Calculated properties

gaseous Y(iPr-fmd)2⁻, singlet, anion of: bis(N,N'-diisopropylformamidinato)yttrium
functional: ωB97X-D3(BJ)
remark: a ground state's spin is unsure; more diffuse functions might bind the anion more; the ion is at best metastable
Y(center)–N(ligand) distance: 2.385 Å
minimum bond angle θ(N–Y–N): 57 degrees
widest N–Y–N angle: 142 degrees

SnCl$_4$(ads) on clean Co(0001), coverage 1.19 per nm², reacted: split into Sn (on Co) and 4 × Cl (on Co), 4 Sn-Cl bonds opened
functional: r²SCAN+rVV10
total Bader charge on the initial adsorbate atoms: -1.82 e
ΔWF on adsorption: -0.24 eV
absolute value of the Hirshfeld magnetic moment on the adsorbate: 0.00 μB

rutile-structured TiO$_2$ with 2 scandium substituted for titanium and 1 missing oxygen atom per 8 formula units, most stable configuration found, (101)-oriented film coherently strained on IrO$_2$, P1 symmetry, axes of the ideal rutile cell, monodomain, 0 K, fixed strain
functional: DFT-PBEsol
remark: the same calculation in r2SCAN+rVV10 missed its lab check; undoped rutile TiO2 comes out much too soft
smallest eigenvalue of the static dielectric tensor: 22.0
intermediate principal component of the diagonalized static dielectric tensor: 40.9
max. principal static k-value: 52.0

monoclinic HfO$_2$, H interstitial paired with a Mg substitutional on Hf, charge -1, atom: O with 3 Hf at 2.09 to 2.22 Å and 1 Mg at 2.14 Å, 2.1 Å from the defect
functional: DFT-r2SCAN
ground-state Bader charge of O: -1.39 e
O Bader charge variation ΔQ with respect to the perfect lattice: -0.04 e

NH3 adsorbed on fluorinated α-Al2O3(1-102), with 8.2 terminal F and 8.2 bridging F per nm², coverage 0.82 per nm², intact
functional: r²SCAN+rVV10
remark: not checked against measurements; the surface is metastable, as it has a lower form; a bond of the surface opens
E$_{ads}$ (negative for stable adsorption): -1.62 eV

gaseous NbCl2, name: niobium dichloride
functional: PBE0-D3(BJ)//ωB97X-D3(BJ)
remark: the doublet is spin-contaminated, so the true gap may differ much
doublet–quartet electronic energy gap (E$_D$ − E$_Q$): 0.59 eV

step in which adsorbed Rh(CH$_2$CHCH$_2$)(CO)$_2$ and adsorbed O react to give adsorbed Rh(CH$_2$CHCH)(CO)$_2$ and adsorbed OH on Rh(211)
functional: harmonic transition-state theory on optB88-vdW//rev-vdW-DF2
remark: the same calculation in rev-vdW-DF2 missed its lab check on barriers
log10 of the forward rate constant in s⁻¹ at 200 °C, per site at unit coverages: -1.7
log10 of the forward rate constant in s⁻¹ at 300 °C, per site at unit coverages: 0.9
log10 of the forward rate constant in s⁻¹ at 400 °C, per site at unit coverages: 2.8
log10(k$_{rev}$/s⁻¹) at 300 °C, per site at unit coverages: -0.8

cleavage of chlorine from surface-bound SiClI$_3$, with SiI$_3$ and Cl both staying adsorbed, on NiSi$_2$(111) terminated by silicon
functional: rev-vdW-DF2
remark: this method missed its lab check; a lower path, on which other bonds change too, may exist
forward barrier E$_a$,fwd, referenced to the adsorbed reactant: 0.72 eV
E$_a$,app (from the gas-phase reactant): 0.01 eV

wurtzite-type GaN with scandium on 33.3% of the cation sites, filling adjoining basal planes sequentially, Ga$_{32}$Sc$_{16}$N$_{48}$ cell relaxed to zero stress, P reversal in 48 f.u., lowest-energy path obtained with no constraints imposed
functional: DFT-r2SCAN
remark: not checked against measurements
energy barrier to polarisation reversal, ΔE$_b$: 73.7 meV per formula unit

glassy InGaZnO$_4$, O atom (bonded to 1 In, 1 Ga and 1 Zn; 3.04 Å from the defect) at an O vacancy (charge 0; the missing O was bonded to 1 In, 1 Ga and 1 Zn; nearest metals Ga at 1.8 Å, In at 2.1 Å, Zn at 2.4 Å, Ga at 2.8 Å and Ga at 3.2 Å)
functional: DFT-r2SCAN
remark: not checked against measurements; a learned potential made the glass; it may ionize in a larger cell; with the core hole its sign may differ
initial-state contribution to the O 1s binding energy shift from the average over O atoms in the defect-free film: -0.23 eV
initial-state O 1s core-level binding energy shift relative to the same atom in the defect-free structure: 0.13 eV

Y-substituted polar orthorhombic ZrO$_2$ with Y on 6.25% of cation sites and 1.56% of the O sites vacant to compensate it, (001) film with ε$_{xx}$ = ε$_{yy}$ = -3% in the film plane, one Zr$_{30}$Y$_2$O$_{63}$ SQS supercell, homogeneous reversal, former spacer layers carrying the polarization afterwards and former polar layers acting as spacers
functional: HSE06 on r²SCAN+rVV10 geometries
remark: not checked against measurements
energy barrier to polarisation reversal, ΔE$_b$: 35.9 meV per formula unit

In$_2$O$_3$ (bixbyite), (111) surface, no adsorbates, top In atom (originally bonded to 5 O) carrying 2 CH3COO (the surface has 2 H on its O atoms), surface area of 1.78 nm² per cell
functional: r²SCAN+rVV10
remark: a state may be metastable
Bader charge on In: 2.00 e
total Bader charge on the ligands: -1.47 e
outward atomic displacement of In: 0.15 Å
shortest In–surface bond length: 2.08 Å
number of bonds still linking the In atom to the surface: 5

diamond (C), H interstitial paired with a Si substitutional, charge -1, C3v symmetry, local vibrational mode: the 2nd highest of 2, 2-fold degenerate
functional: RPBE at r²SCAN's lattice
mode frequency (harmonic): 1867 cm^-1

aqueous conversion of [Cu(CN)2(H2O)2]⁻ (roughly seesaw, singlet, ligand bound by 2 C) to [Cu(CN)2(H2O)]⁻ (T-shaped, singlet, ligand bound by 2 C), balanced by liquid water; ligand, in any protonation state: cyanide
functional: r²SCAN-D4/SMD//B3LYP-D4 with no outer waters
remark: not checked against measurements
standard-state Gibbs free energy change (25 °C): -7.2 kJ mol⁻¹

near-interface V_O at the 4H-SiC(11$\bar{2}$0)/SiO$_2$ interface, 0.0 Å into the amorphous SiO2 from interface 1, total charge 0, reaction: Si-Si + H2 → Si-H + H-Si
functional: HISS + transition-state theory with a kT/h prefactor
remark: one path at one site in one model; may include a change elsewhere in the stack; not checked against measurements
log10 k_−1 (k_−1 in s⁻¹, reverse step, ZPE-corrected) at 125 °C: -12.3
log10 k_−1 (k_−1 in s⁻¹, reverse step, ZPE-corrected) at 400 °C: -1.8

the reaction MoCp(CO)* → Mo(CO)* + (Cp)* on Mo(110)
functional: rev-vdW-DF2
d(Mo–C) at the transition state for the bond being cleaved: 3.12 Å
ν‡ (magnitude of the imaginary frequency, fixed slab): 80 cm^-1
q$_{Bader}$(ads) at the TS: -2.13 e
ZPVE correction to the forward barrier height: 0.02 eV